DFT results

[r2SCAN+D3(BJ)] monoclinic InPS3 (C2/m, #12): mean distance d_avg of the 5 nearest atoms from the P site = 2.455 Å
[r2SCAN+D3(BJ)] monoclinic PS2 (C2/m, #12): mean distance d_avg of the 5 nearest atoms from the P site = 2.412 Å
[DFT-PBEsol] monoclinic PbP2O6 (C2/m, #12): mean distance d_avg of the 5 nearest atoms from the P site = 1.713 Å